DFT results

A Zn atom (bonded to 4 O at 1.87 to 2.04 Å) in InGaZnO$_4$ in the amorphous state (quenched sample no. 7, free of defects) was studied in r²SCAN (remark: such values missed their lab check; a learned potential made the glass), where its quadrupole coupling C_Q of ⁶⁷Zn equals -24.2 MHz and its field-gradient asymmetry η equals 0.88.